Formula & Symmetry & Theory & Result \\
\hline
Sn$_3$Au$_3$Ca & P2$_1$/m, no. 11 & DFT (r2SCAN) & electric field gradient V$_{zz}$ at Ca -1.71 ×10²¹ V/m²; EFG asymmetry parameter η at the Ca site 0.46; Ca quadrupolar coupling magnitude 1.69 MHz; highest zero-field quadrupole resonance frequency of the Ca nuclei 0.353 MHz \\
Ag$_3$Ca$_3$SiP$_2$ & P$\bar{6}$2m, no. 189 & DFT (r2SCAN) & electric field gradient V$_{zz}$ at Ca 1.28 ×10²¹ V/m²; EFG asymmetry parameter η at the Ca site 0.06; Ca quadrupolar coupling magnitude 1.26 MHz; highest zero-field quadrupole resonance frequency of the Ca nuclei 0.270 MHz; electric field gradient V$_{zz}$ at Ag 1.17 ×10²¹ V/m²; EFG asymmetry parameter η at the Ag site 0.87 \\
VZrRbF$_7$ & Cmcm, no. 63 & r2SCAN+U & electric field gradient V$_{zz}$ at Rb -5.05 ×10²¹ V/m²; EFG asymmetry parameter η at the Rb site 0.45; Rb quadrupolar coupling magnitude 16.3 MHz; highest zero-field quadrupole resonance frequency of the Rb nuclei 8.42 MHz; electric field gradient V$_{zz}$ at Zr -4.32 ×10²¹ V/m²; EFG asymmetry parameter η at the Zr site 0.71 \\
SnHfSb & P4/nmm, no. 129 & DFT (r2SCAN) & electric field gradient V$_{zz}$ at Hf -6.37 ×10²¹ V/m²; EFG asymmetry parameter η at the Hf site 0.00; Hf quadrupolar coupling magnitude 519 MHz; highest zero-field quadrupole resonance frequency of the Hf nuclei 111 MHz; electric field gradient V$_{zz}$ at Sn -19.3 ×10²¹ V/m²; EFG asymmetry parameter η at the Sn site 0.00 \\
Y2SnSe4 & Fd-3m & r2SCAN+rVV10 & electric field gradient V$_{zz}$ at Y -2.37 ×10²¹ V/m²; EFG asymmetry parameter η at the Y site 0.00; electric field gradient V$_{zz}$ at Sn 0.00 ×10²¹ V/m²; electric field gradient V$_{zz}$ at Se 10.3 ×10²¹ V/m²; EFG asymmetry parameter η at the Se site 0.00 \\
Mn$_2$AgNaCl$_6$ & R3, no. 146 & r2SCAN+U & electric field gradient V$_{zz}$ at Na 0.40 ×10²¹ V/m²; EFG asymmetry parameter η at the Na site 0.00; Na quadrupolar coupling magnitude 1.02 MHz; highest zero-field quadrupole resonance frequency of the Na nuclei 0.508 MHz; electric field gradient V$_{zz}$ at Ag 4.61 ×10²¹ V/m²; EFG asymmetry parameter η at the Ag site 0.00 \\
Ba3Mn2TiO9 & P63/mmc & r2SCAN+U & electric field gradient V$_{zz}$ at Mn -0.74 ×10²¹ V/m²; EFG asymmetry parameter η at the Mn site 0.00; Mn quadrupolar coupling magnitude 5.94 MHz; highest zero-field quadrupole resonance frequency of the Mn nuclei 1.78 MHz; electric field gradient V$_{zz}$ at Ti 1.02 ×10²¹ V/m²; EFG asymmetry parameter η at the Ti site 0.00 \\
Co2RuInC & P4/mmm & DFT (r2SCAN) & electric field gradient V$_{zz}$ at Co -3.00 ×10²¹ V/m²; EFG asymmetry parameter η at the Co site 0.34; Co quadrupolar coupling magnitude 30.5 MHz; highest zero-field quadrupole resonance frequency of the Co nuclei 6.46 MHz; electric field gradient V$_{zz}$ at Ru -6.96 ×10²¹ V/m²; EFG asymmetry parameter η at the Ru site 0.00 \\
InMn$_2$TlBr$_8$ & C2/m, no. 12 & r2SCAN+U+rVV10 & electric field gradient V$_{zz}$ at Tl -9.45 ×10²¹ V/m²; EFG asymmetry parameter η at the Tl site 0.27; electric field gradient V$_{zz}$ at Mn -4.85 ×10²¹ V/m²; EFG asymmetry parameter η at the Mn site 0.08; Mn quadrupolar coupling magnitude 38.7 MHz; highest zero-field quadrupole resonance frequency of the Mn nuclei 11.6 MHz \\
RhBa$_2$SbO$_6$ & Fm$\bar{3}$m, no. 225 & DFT (r2SCAN) & electric field gradient V$_{zz}$ at Ba 0.00 ×10²¹ V/m²; electric field gradient V$_{zz}$ at Rh 0.00 ×10²¹ V/m²; electric field gradient V$_{zz}$ at Sb 0.00 ×10²¹ V/m²; electric field gradient V$_{zz}$ at O 15.1 ×10²¹ V/m²; EFG asymmetry parameter η at the O site 0.00; O quadrupolar coupling magnitude 9.37 MHz \\
Mg2Rh4Pt2B & I4/mmm & DFT (r2SCAN) & electric field gradient V$_{zz}$ at B 0.19 ×10²¹ V/m²; EFG asymmetry parameter η at the B site 0.00; B quadrupolar coupling magnitude 0.187 MHz; highest zero-field quadrupole resonance frequency of the B nuclei 0.094 MHz \\
Rb2AgTaS4 & Fddd & r2SCAN+rVV10 & electric field gradient V$_{zz}$ at Ta -4.66 ×10²¹ V/m²; EFG asymmetry parameter η at the Ta site 0.03; Ta quadrupolar coupling magnitude 358 MHz; highest zero-field quadrupole resonance frequency of the Ta nuclei 76.6 MHz; electric field gradient V$_{zz}$ at S 4.95 ×10²¹ V/m²; EFG asymmetry parameter η at the S site 0.26 \\